DFT results

| Compound | System | Functional | Remark | Result |
|---|---|---|---|---|
| Si substituting for Ti in amorphous Ti47N33O20 | mean across local environments, one per site | PBEsol on r2SCAN geometries | not checked against measurements; a learned potential made the glass; some hops differ from the host atom's; sites were chosen for an easy hop of the host's atom | solute–vacancy binding energy for an adjacent Ti vacancy (positive = attraction) 0.60 eV; vacancy-hop activation energy relative to Ti self-diffusion (migration barrier difference minus binding energy) -0.81 eV |
| Mo substituting for Ti in amorphous TiN | mean across local environments, one per site | r2SCAN meta-GGA | not checked against measurements; a learned potential made the glass; sites were chosen for an easy hop of the host's atom | solute–vacancy binding energy for an adjacent Ti vacancy (positive = attraction) -0.06 eV |
| Al on Ti's site in amorphous Ti38B25N37 | mean over sites | PBEsol on r2SCAN geometries | not checked against measurements; a learned potential made the glass; sites were chosen for an easy hop of the host's atom | solute–vacancy binding energy for an adjacent Ti vacancy (positive = attraction) 0.17 eV; hopping barrier to a neighbouring vacant Ti site 0.83 eV; vacancy-hop activation energy relative to Ti self-diffusion (migration barrier difference minus binding energy) -0.82 eV |
| Na on Ti's site in amorphous TiN | mean over sites | r2SCAN meta-GGA | not checked against measurements; a learned potential made the glass; some hops differ from the host atom's; sites were chosen for an easy hop of the host's atom | solute–vacancy binding energy for an adjacent Ti vacancy (positive = attraction) 0.03 eV; vacancy-hop activation energy relative to Ti self-diffusion (migration barrier difference minus binding energy) -0.93 eV |
| Zn substituting for Ti in amorphous Ti42C17N41 | mean across local environments, one per site | PBEsol on r2SCAN geometries | not checked against measurements; a learned potential made the glass; some hops differ from the host atom's; sites were chosen for an easy hop of the host's atom | solute–vacancy binding energy for an adjacent Ti vacancy (positive = attraction) 0.32 eV |
| Y substituting for Ti in amorphous TiN | mean across local environments, one per site | RPBE on r2SCAN geometries | not checked against measurements; a learned potential made the glass; sites were chosen for an easy hop of the host's atom | solute–vacancy binding energy for an adjacent Ti vacancy (positive = attraction) 0.34 eV; hopping barrier to a neighbouring vacant Ti site 0.91 eV; vacancy-hop activation energy relative to Ti self-diffusion (migration barrier difference minus binding energy) -0.58 eV |
| W substituting for Ti in amorphous TiN | mean across local environments, one per site | PBEsol on r2SCAN geometries | not checked against measurements; a learned potential made the glass; sites were chosen for an easy hop of the host's atom | solute–vacancy binding energy for an adjacent Ti vacancy (positive = attraction) -0.05 eV |
| Pt substituting for Ti in amorphous Ti42C17N41 | mean across local environments, one per site | RPBE on r2SCAN geometries | not checked against measurements; a learned potential made the glass; some hops differ from the host atom's; some hops don't start from their lowest state; sites were chosen for an easy hop of the host's atom | solute–vacancy binding energy for an adjacent Ti vacancy (positive = attraction) -0.05 eV; vacancy-hop activation energy relative to Ti self-diffusion (migration barrier difference minus binding energy) -0.45 eV |
| P on Ti's site in amorphous TiN | mean over sites | RPBE on r2SCAN geometries | not checked against measurements; a learned potential made the glass; some hops differ from the host atom's; only 2 sites gave a value; sites were chosen for an easy hop of the host's atom | solute–vacancy binding energy for an adjacent Ti vacancy (positive = attraction) 0.51 eV; vacancy-hop activation energy relative to Ti self-diffusion (migration barrier difference minus binding energy) -0.22 eV |
| Mo substituting for Ti in amorphous Ti42Si8N50 | mean across local environments, one per site | PBEsol on r2SCAN geometries | not checked against measurements; a learned potential made the glass; sites were chosen for an easy hop of the host's atom | solute–vacancy binding energy for an adjacent Ti vacancy (positive = attraction) 0.14 eV; hopping barrier to a neighbouring vacant Ti site 1.63 eV |
| Ru substituting for Ti in amorphous TiN | mean across local environments, one per site | PBEsol on r2SCAN geometries | not checked against measurements; a learned potential made the glass; only 2 sites gave a value; sites were chosen for an easy hop of the host's atom | solute–vacancy binding energy for an adjacent Ti vacancy (positive = attraction) -0.18 eV |
| Zn substituting for Ti in amorphous TiN | mean across local environments, one per site | RPBE on r2SCAN geometries | not checked against measurements; a learned potential made the glass; some hops differ from the host atom's; sites were chosen for an easy hop of the host's atom | solute–vacancy binding energy for an adjacent Ti vacancy (positive = attraction) 0.13 eV |
| Al substituting for Ti in amorphous Ti42C17N41 | mean across local environments, one per site | PBEsol on r2SCAN geometries | not checked against measurements; a learned potential made the glass; sites were chosen for an easy hop of the host's atom | solute–vacancy binding energy for an adjacent Ti vacancy (positive = attraction) 0.06 eV; hopping barrier to a neighbouring vacant Ti site 0.92 eV; vacancy-hop activation energy relative to Ti self-diffusion (migration barrier difference minus binding energy) -0.69 eV |
| Zr substituting for Ti in amorphous Ti42C17N41 | mean across local environments, one per site | RPBE on r2SCAN geometries | not checked against measurements; a learned potential made the glass; some hops differ from the host atom's; sites were chosen for an easy hop of the host's atom | solute–vacancy binding energy for an adjacent Ti vacancy (positive = attraction) 0.20 eV; vacancy-hop activation energy relative to Ti self-diffusion (migration barrier difference minus binding energy) -0.56 eV |
| Ir substituting for Ti in amorphous Ti47N33O20 | mean across local environments, one per site | r2SCAN meta-GGA | not checked against measurements; a learned potential made the glass; some hops don't start from their lowest state; sites were chosen for an easy hop of the host's atom | solute–vacancy binding energy for an adjacent Ti vacancy (positive = attraction) -0.28 eV; hopping barrier to a neighbouring vacant Ti site 1.23 eV; vacancy-hop activation energy relative to Ti self-diffusion (migration barrier difference minus binding energy) 0.57 eV |
| Si substituting for Ti in amorphous Ti35Al15N50 | mean across local environments, one per site | PBEsol on r2SCAN geometries | not checked against measurements; a learned potential made the glass; some hops don't start from their lowest state; sites were chosen for an easy hop of the host's atom | solute–vacancy binding energy for an adjacent Ti vacancy (positive = attraction) 0.51 eV; hopping barrier to a neighbouring vacant Ti site 1.08 eV; vacancy-hop activation energy relative to Ti self-diffusion (migration barrier difference minus binding energy) -0.06 eV |
| Cu substituting for Ti in amorphous Ti47N33O20 | mean across local environments, one per site | r2SCAN meta-GGA | not checked against measurements; a learned potential made the glass; only 2 sites gave a value; sites were chosen for an easy hop of the host's atom | solute–vacancy binding energy for an adjacent Ti vacancy (positive = attraction) 0.07 eV |
| Ag substituting for Ti in amorphous Ti35Al15N50 | mean across local environments, one per site | RPBE on r2SCAN geometries | not checked against measurements; a learned potential made the glass; only 1 site gave a value; sites were chosen for an easy hop of the host's atom | solute–vacancy binding energy for an adjacent Ti vacancy (positive = attraction) 0.44 eV; hopping barrier to a neighbouring vacant Ti site 0.68 eV |